Calculated properties

Within LAK on r2SCAN geometries, an O atom (bonded to 1 In and 2 Zn; 3.47 Å from the defect) at interstitial H (charge +1; as a hydroxyl; nearest metals Zn at 2.4 Å, In at 2.5 Å, In at 2.7 Å, In at 2.7 Å and Zn at 3.6 Å) in low-density amorphous InGaZnO4 (5.24 g/cm³) (remark: such values missed their lab check; a learned potential made the glass) is found to have a quadrupole coupling C_Q of ¹⁷O of 4.93 MHz.